Au2ZnAl2 [Pmmn] by PBEsol => density of electronic states g(E) within roughly 0.2 eV on either side of the Fermi level 0.233 states/eV per atom